Q: What does B3LYP-D4/C-PCM give for the third transition state in the aqueous cleavage of the Ge-F bond of Ge(OH)3-F by water (3 further explicit waters, in pure water, associative path; at this point: Ge-F breaks)?
A: The Ge-F distance (bond to the leaving group) is 2.524 Å and the magnitude of the imaginary frequency is 126 cm-1.

Task: estimate the ωB97X-D3(BJ) result for gaseous GeF4(NH3) (name: amminetetrafluorogermanium).
Answer: Ge-F distance (center to ligand) 1.725 Å, Ge-N distance 2.116 Å, smallest F-Ge-F angle 97 degrees, largest F-Ge-F angle 119 degrees, smallest F-Ge-N angle 83 degrees and largest F-Ge-N angle 180 degrees